First-principles data

At the r2SCAN+rVV10 level, Ag2 Y1 in No. 139 shows a volume per atom of 20.9 A^3/atom.
At the r2SCAN+rVV10 level, C2 Cs1 O2 in No. 12 shows a minimum optical vibrational frequency of 60 cm-1, a wavenumber of the highest vibrational mode at the Brillouin zone center with TO–LO splitting of 1788 cm-1, a combined spectral width of the hyperbolic regions of 203 cm-1 and a wavenumber of the lowest infrared-active vibration of 92 cm-1.
According to r2SCAN meta-GGA, Al4 Ca1 Mo2 in No. 139 has a volume per atom of 17.4 A^3/atom.
At the r2SCAN+rVV10 level, Cu2 Pt6 Re1 in No. 164 shows a formation enthalpy of -0.12 eV per atom.
According to r2SCAN+D4, Al1 I6 Sb1 in No. 12 has a magnetic moment of 0.00 μB/atom.
According to evGW0 from r2SCAN, As1 Nb1 O5 in No. 85 has a minimum direct band gap (evGW0) of 6.02 eV.
At the r2SCAN meta-GGA level, F5 Pd1 Rb3 in No. 100 shows a volume per atom of 19.7 A^3/atom.
At the r2SCAN+rVV10 level, NaSn2Br5 in C2/c shows a formation enthalpy of -1.06 eV per atom.